Q: What does PBEsol give for a single Pt adatom at a B step (with a triangular microfacet) of Zr(0001) (remark: the same calculation in r2SCAN+rVV10 missed its lab check on barriers)?
A: The hopping barrier on the upper terrace is 0.283 eV, the hopping barrier along the step's foot is 0.126 eV, the barrier for descending the step by a hop, from its upper edge is 1.493 eV, the Ehrlich-Schwoebel barrier by a hop (descent saddle less terrace saddle) is 1.241 eV, the barrier for descending the step by exchange, from its upper edge is 0.341 eV and the Ehrlich-Schwoebel barrier by exchange (descent saddle less terrace saddle) is 0.088 eV.

Task: estimate the r2SCAN+rVV10 result for one Au adatom at the triangular-microfaceted B step of the Mg(0001) surface (remark: this method missed its lab check on barriers; the adatom is metastable, as it's lower once it enters or rearranges the surface).
Answer: hopping barrier on the upper terrace 0.048 eV, hopping barrier along the step's foot 0.335 eV, barrier for descending the step by a hop, from its upper edge 0.372 eV, Ehrlich-Schwoebel barrier by a hop (descent saddle less terrace saddle) 0.218 eV, barrier for descending the step by exchange, from its upper edge 0.019 eV and Ehrlich-Schwoebel barrier by exchange (descent saddle less terrace saddle) -0.135 eV

Task: estimate the RPBE result for a single Cu adatom at a B step (with a triangular microfacet), with Ru in every second site of its edge, of Cu(111) (remark: the same calculation in r2SCAN+rVV10 missed its lab check on barriers; the added element's arrangement is assumed).
Answer: hopping barrier on the upper terrace 0.061 eV and Ehrlich-Schwoebel barrier by a hop (descent saddle less terrace saddle) -0.005 eV

Q: What does RPBE give for an isolated Ti adatom at a close-packed step edge of Pt(100) (remark: the same calculation in r2SCAN+rVV10 missed its lab check on barriers; the adatom is metastable, as it's lower once it enters or rearranges the surface)?
A: The hopping barrier on the upper terrace is 1.293 eV, the hopping barrier along the step's foot is 0.874 eV, the barrier for descending the step by a hop, from its upper edge is 1.430 eV, the Ehrlich-Schwoebel barrier by a hop (descent saddle less terrace saddle) is 0.418 eV, the barrier for descending the step by exchange, from its upper edge is 0.271 eV and the Ehrlich-Schwoebel barrier by exchange (descent saddle less terrace saddle) is -0.741 eV.

Q: What does RPBE give for a single Ir adatom at a B step (with a triangular microfacet) of fcc Co(111) (remark: the same calculation in r2SCAN+rVV10 missed its lab check on barriers; the adatom is metastable, as it's lower once it enters or rearranges the surface)?
A: The hopping barrier on the upper terrace is 0.134 eV, the hopping barrier along the step's foot is 0.397 eV, the barrier for descending the step by a hop, from its upper edge is 0.996 eV, the Ehrlich-Schwoebel barrier by a hop (descent saddle less terrace saddle) is 0.812 eV, the barrier for descending the step by exchange, from its upper edge is 0.070 eV and the Ehrlich-Schwoebel barrier by exchange (descent saddle less terrace saddle) is -0.113 eV.

Task: estimate the RPBE result for a single Mn adatom at an A step (with a square microfacet) of Rh(111) (remark: the same calculation in r2SCAN+rVV10 missed its lab check on barriers).
Answer: hopping barrier on the upper terrace 0.114 eV, hopping barrier along the step's foot 0.405 eV, barrier for descending the step by a hop, from its upper edge 0.411 eV, Ehrlich-Schwoebel barrier by a hop (descent saddle less terrace saddle) 0.423 eV, barrier for descending the step by exchange, from its upper edge 0.576 eV and Ehrlich-Schwoebel barrier by exchange (descent saddle less terrace saddle) 0.588 eV

Q: What does PBEsol give for an isolated Rh adatom at a close-packed step edge of Ag(100) (remark: the same calculation in r2SCAN+rVV10 missed its lab check on barriers; the adatom is metastable, as it's lower once it enters or rearranges the surface)?
A: The hopping barrier on the upper terrace is 1.090 eV, the hopping barrier along the step's foot is 0.609 eV, the barrier for descending the step by a hop, from its upper edge is 1.520 eV, the Ehrlich-Schwoebel barrier by a hop (descent saddle less terrace saddle) is 0.436 eV, the barrier for descending the step by exchange, from its upper edge is 0.389 eV and the Ehrlich-Schwoebel barrier by exchange (descent saddle less terrace saddle) is -0.695 eV.

Q: What does RPBE give for an isolated Ag adatom at a close-packed step edge of Nb(110) (remark: the same calculation in r2SCAN+rVV10 missed its lab check on barriers; the slab's magnetism may be an artefact)?
A: The hopping barrier on the upper terrace is 0.216 eV, the hopping barrier along the step's foot is 0.212 eV, the barrier for descending the step by a hop, from its upper edge is 0.369 eV, the Ehrlich-Schwoebel barrier by a hop (descent saddle less terrace saddle) is 0.265 eV, the barrier for descending the step by exchange, from its upper edge is 1.051 eV and the Ehrlich-Schwoebel barrier by exchange (descent saddle less terrace saddle) is 0.946 eV.

Task: estimate the RPBE result for a single Rh adatom at an A step (with a square microfacet) of Ni(111) (remark: the same calculation in r2SCAN+rVV10 missed its lab check on barriers).
Answer: hopping barrier on the upper terrace 0.038 eV, hopping barrier along the step's foot 0.510 eV, barrier for descending the step by a hop, from its upper edge 0.693 eV, Ehrlich-Schwoebel barrier by a hop (descent saddle less terrace saddle) 0.558 eV, barrier for descending the step by exchange, from its upper edge 0.193 eV and Ehrlich-Schwoebel barrier by exchange (descent saddle less terrace saddle) 0.057 eV

Q: What does PBEsol give for one Cr adatom at the triangular-microfaceted B step of the Al(111) surface (remark: the same calculation in r2SCAN+rVV10 missed its lab check on barriers; the adatom is metastable, as it's lower once it enters or rearranges the surface; it may sink or react before it hops)?
A: The hopping barrier on the upper terrace is 0.077 eV, the hopping barrier along the step's foot is 0.375 eV, the barrier for descending the step by a hop, from its upper edge is 0.400 eV, the Ehrlich-Schwoebel barrier by a hop (descent saddle less terrace saddle) is 0.378 eV and the Ehrlich-Schwoebel barrier by exchange (descent saddle less terrace saddle) is -0.023 eV.

Task: estimate the PBEsol result for a single Cr adatom at an A step (with a square microfacet) of Ir(111) (remark: the same calculation in r2SCAN+rVV10 missed its lab check on barriers).
Answer: hopping barrier on the upper terrace 0.239 eV, hopping barrier along the step's foot 0.764 eV, barrier for descending the step by a hop, from its upper edge 0.472 eV, Ehrlich-Schwoebel barrier by a hop (descent saddle less terrace saddle) 0.203 eV, barrier for descending the step by exchange, from its upper edge 0.795 eV and Ehrlich-Schwoebel barrier by exchange (descent saddle less terrace saddle) 0.525 eV

Task: estimate the PBEsol result for one Hf adatom at the triangular-microfaceted B step of the Ru(0001) surface (remark: the same calculation in r2SCAN+rVV10 missed its lab check on barriers; the search for paths was incomplete; a saddle lies slightly off the traced path).
Answer: hopping barrier on the upper terrace 0.375 eV, hopping barrier along the step's foot 0.387 eV, barrier for descending the step by a hop, from its upper edge 1.076 eV, Ehrlich-Schwoebel barrier by a hop (descent saddle less terrace saddle) 0.925 eV, barrier for descending the step by exchange, from its upper edge 0.741 eV and Ehrlich-Schwoebel barrier by exchange (descent saddle less terrace saddle) 0.590 eV